Computed values

H_i in a-In-Ga-Zn-O (In:Ga:Zn = 2:3:1), 174-atom cell, configuration 7 by HSE06 (relaxed in HSE06) + transition-state theory with r2SCAN prefactors (remark: a learned potential made the glass; the activation energy is too high, to judge by measurements) → log10(D [cm²/s]) (q = +1, T = 100 °C) -20.0, log10(D [cm²/s]) (q = +1, T = 200 °C) -16.1, log10(D [cm²/s]) (q = +1, T = 300 °C) -13.6, log10(D [cm²/s]) (q = +1, T = 400 °C) -11.8
the gas-phase dissociative electron attachment e⁻ + TeOF4 → TeF4⁻ + O by B2GP-PLYP-D3(BJ)//ωB97X-D3(BJ) (remark: not checked against measurements) → thermodynamic energy threshold E<sub>thr</sub> at 0 K -0.41 eV
bare Mo(110), reaction MeSH → CH3S* + H* (by C-H scission; MeSH = methanethiol), 1.12 nm² cell by rev-vdW-DF2//r2SCAN+rVV10 (remark: r2SCAN+rVV10 missed its lab check on barriers) → activation energy from the adsorbed state 0.70 eV, TS energy relative to separated reactants -0.93 eV
S on Pd's site in free-standing monolayer PdS2 (pentagonal) by dielectric-dependent range-separated hybrid r2SCAN (remark: a charge is only barely stable) → equilibrium charge state at midgap 0.00 e, most positive stable charge state 1 e, minimum stable charge state -1 e
first intermediate in the aqueous cleavage of the Si-O bond of SiF3-OSi(OH)F2 (a cluster model of SiO2) by F⁻, 3 further explicit waters, etchant at 1 mol/L, associative path; at this point: adduct by B3LYP-D4/C-PCM → Si–O_LG distance (LG: leaving group) 1.670 angstrom
[TaO(C<sub>2</sub>H<sub>4</sub>NO<sub>2</sub>)(OH)<sub>2</sub>(H<sub>2</sub>O)] in aqueous solution, octahedral, singlet, ligand bound by 1 amine N and 1 carboxyl O; ligand, in any protonation state: glycinate by ωB97M-V/SMD//B3LYP-D4 with 12 explicit outer waters → net IAO charge on the outer-sphere waters -0.07 e
the reaction CCHCHCHCHC* + O* → CCHCHCCHC* + OH* on Ru(0001) by rev-vdW-DF2 (remark: not checked against measurements) → reaction energy at infinite separation of the adsorbed species 0.44 eV
hydroxylated α-Al<sub>2</sub>O<sub>3</sub>(0001) surface with 15.3 bridging OH groups per nm², band of the antisymmetric deformation of CH3 bonded to N (mixed with the antisymmetric deformation of CH3 bonded to Si; 4 modes per cell) at the reacting site after the step O-H* + SiMe2(NMe2)2 → O-SiMe2(NMe2)* + HNMe2, computational cell 1.4 nm² in area by DFT-PBEsol (remark: such values missed their lab check in r2SCAN+rVV10; the product may have lower forms) → mean harmonic wavenumber weighted by IR intensity 1426 cm^-1
splitting of surface-bound HF into adsorbed fluorine and hydrogen atoms on Si-terminated Mo<sub>3</sub>Si(110) by optB88-vdW//rev-vdW-DF2 (remark: the same calculation in rev-vdW-DF2 missed its lab check) → transition-state energy relative to the adsorbed reactant 0.35 eV, transition-state energy relative to the gas-phase reactant 0.10 eV
α-cristobalite SiO<sub>2</sub>(101) with 4.9 Q³ silanols/nm², C atom (bonded to 3 H and O; one of 4 alike) of intact adsorbed Hf(OMe)4, surface coverage 0.61 nm⁻² by HSE06 ΔSCF on r2SCAN+rVV10 geometries (remark: not checked against measurements) → shift in carbon 1s binding energy from that of C bonded to 3 H and O in vapor-phase hafnium tetramethoxide -0.59 eV
amorphous In-Ga-Zn-O (In:Ga:Zn = 4:2:3), Zn atom (bonded to 5 O; 3.97 Å from the defect) at interstitial H (charge -1; as H on metal; nearest metals In at 2.0 Å, In at 2.0 Å, In at 2.3 Å, Zn at 3.0 Å and Zn at 3.0 Å) by HSE06 on r2SCAN geometries (remark: such values missed their lab check; a learned potential made the glass; usually not the lowest form at this charge; includes a lasting rearrangement of the glass) → zinc-67 quadrupolar coupling C_Q -18.6 MHz
gas-phase reaction Al(N(CH3)2)2Cl → AlH(N(CH3)2)Cl + CH3NCH2 by ωB97M-V//PBE0-D3(BJ) (remark: not checked against measurements) → enthalpy of reaction at 298 K 166.1 kJ/mol